Sr4GaAs4 (space group P4_2/nmc, tetragonal) | r2SCAN+rVV10 | incompressibility: 47 GPa
CaPdAgGe2 (space group I-4m2, tetragonal) | DFT-r2SCAN | incompressibility: 87 GPa
Nb2VFe5B2 (space group P4/mbm, tetragonal) | DFT-r2SCAN | incompressibility: 184 GPa
CoPt6Cu (space group Fm-3m, cubic) | DFT-r2SCAN | incompressibility: 245 GPa
InSn3 (space group I4/mmm, tetragonal) | DFT-r2SCAN | incompressibility: 48 GPa
Ca3Ir7B2 (space group R-3m, rhombohedral) | DFT-r2SCAN | incompressibility: 196 GPa
ErNi4As2 (space group P4_2/mnm, tetragonal) | DFT-r2SCAN | incompressibility: 165 GPa
Pt2TiGa (space group P6_3/mmc, hexagonal) | DFT-r2SCAN | incompressibility: 200 GPa
YNiIn (space group P-62m, hexagonal) | DFT-r2SCAN | incompressibility: 93 GPa
BS2 (space group P2_1/c, monoclinic) | r2SCAN+rVV10 | incompressibility: 18 GPa
CaSc2Rh3 (space group P4/mmm, tetragonal) | DFT-r2SCAN | incompressibility: 114 GPa
Co2FeAl (space group P4/mmm, tetragonal) | DFT-r2SCAN | incompressibility: 199 GPa
SrV4O10 (space group Cm, monoclinic) | r2SCAN+U | incompressibility: 99 GPa
La4Sb2Te (space group I-42d) | r2SCAN+rVV10 | incompressibility: 61 GPa
Ni8Al (space group I4/mmm, tetragonal) | DFT-r2SCAN | incompressibility: 211 GPa
Mg2NiIn8 (space group P4/mmm) | DFT-r2SCAN | incompressibility: 52 GPa
Ba2MgZn2 (space group C2/c, monoclinic) | DFT-r2SCAN | incompressibility: 22 GPa
Ca3Al2Si3 (space group Cmcm, orthorhombic) | DFT-r2SCAN | incompressibility: 50 GPa
IrVTe4 (space group Cm, monoclinic) | r2SCAN+rVV10 | incompressibility: 42 GPa
Y3RhPt2InSn2 (space group Amm2, orthorhombic) | DFT-r2SCAN | incompressibility: 115 GPa
CaAuP (space group P6_3/mmc, hexagonal) | DFT-r2SCAN | incompressibility: 78 GPa
CoGeF6 (space group R-3, rhombohedral) | r2SCAN+U | incompressibility: 36 GPa
ZrCuSiAs-type LaMnAsO (space group P4/nmm, tetragonal) | DFT-r2SCAN | incompressibility: 73 GPa
C9H10N4S2 (space group P-1) | r2SCAN+rVV10 | incompressibility: 11 GPa